Computed values

When Rb6HgSe4 in P63mc is calculated with r²SCAN+rVV10 and r²SCAN, the electron Fröhlich coupling constant is 1.92, the polaronic binding energy of a conduction electron is 35 meV, the m*$_{pol}$ (electron) is 0.45 m_e, the Frohlich coupling strength for holes is 5.73 and the mean LO phonon frequency ω$_{LO}$ is 18 meV.
When tetragonal Al$_{3}$Au$_{4}$ in I4/mmm is calculated with r2SCAN meta-GGA, the SC transition temperature (mu star = 0.10) is 0.00 K and the SC transition temperature (mu star = 0.16) is 0.00 K.
We ran HSE06 hybrid DFT on monoclinic calcium hexaborate (CaB$_{6}$O$_{10}$) in P2$_{1}$/c and found that its electronic contribution to the dielectric constant is 2.50, its refractive index (RI) is 1.58, its double refraction is 0.047, its optical reflectivity at photon energies below E$_{g}$ is 0.051 and its α$_{e}$ is 13.8 Å³ per formula unit.
When tetragonal AgCdCuSe$_{4}$Sn in I$\bar{4}$ is calculated with r²SCAN+rVV10 (remark: may be too low, without LO-TO splitting), the maximum phonon frequency is 230 cm^-1.
When thortveitite-type scandium disilicate is calculated with r2SCAN meta-GGA, the u$_{rms}$(O) along a at 298 K is 0.078 Å, the rms displacement of O along the b axis at 298 K is 0.090 Å and the rms displacement of O along c at 298 K is 0.083 Å.
When n-type conduction in orthorhombic GaNO$_{2}$Zn$_{2}$ in Cmc2$_{1}$ is calculated with r²SCAN + spin-orbit coupling, the Seebeck coefficient at 300 K and a carrier concentration of 1e+18 cm⁻³ is -281 uV/K, the Seebeck coefficient at 300 K and a carrier concentration of 1e+19 cm⁻³ is -112 uV/K and the Seebeck coefficient at 300 K and a carrier concentration of 1e+20 cm⁻³ is -30 uV/K.
We ran r2SCAN meta-GGA on FePt3O8 in P63mc (at 600 K) and found that its median group velocity of heat-carrying phonons along the direction of lowest thermal conductivity is 1.6 km/s and its median heat-carrier lifetime in the least thermally conductive direction is 27 ps.
When p-type transport in rhombohedral AlB$_{6}$O$_{18}$ScSr$_{6}$ in R$\bar{3}$ is calculated with HSE06 + spin-orbit coupling (remark: The holes are so heavy that they may hop rather than move in bands, which the calculation assumes), the Seebeck coefficient at 600 K and a carrier concentration of 1e+18 cm⁻³ is 844 uV/K, the Seebeck coefficient at 600 K and a carrier concentration of 1e+19 cm⁻³ is 645 uV/K, the Seebeck coefficient at 600 K and a carrier concentration of 1e+20 cm⁻³ is 447 uV/K and the Seebeck coefficient at 600 K and a carrier concentration of 1e+21 cm⁻³ is 248 uV/K.
We ran r2SCAN meta-GGA on MoN2 in P-6m2 (remark: signs depend on the cell's orientation) and found that its frequency-doubling coefficient d$_{22}$ is -37.9 pm/V.
When monoclinic C$_{5}$H$_{6}$BiCl$_{4}$N in Cc is calculated with r²SCAN and r²SCAN+rVV10, the static ε$_{r}$ is 7.2.
When orthorhombic AlGaInSb$_{3}$ in Imm2 is calculated with r²SCAN+rVV10, the mean vibrational wavenumber of the In sublattice is 120 cm^-1, the mean vibrational wavenumber of the Ga sublattice is 157 cm^-1, the mean vibrational wavenumber of the Al sublattice is 273 cm^-1 and the mean vibrational wavenumber of the Sb sublattice is 124 cm^-1.
We ran r²SCAN + spin-orbit coupling on p-type transport in orthorhombic AlInO$_{4}$Zn in Cmcm and found that its Seebeck coefficient at 900 K and a carrier concentration of 1e+18 cm⁻³ is 780 uV/K, its Seebeck coefficient at 900 K and a carrier concentration of 1e+19 cm⁻³ is 582 uV/K, its Seebeck coefficient at 900 K and a carrier concentration of 1e+20 cm⁻³ is 385 uV/K and its Seebeck coefficient at 900 K and a carrier concentration of 1e+21 cm⁻³ is 198 uV/K.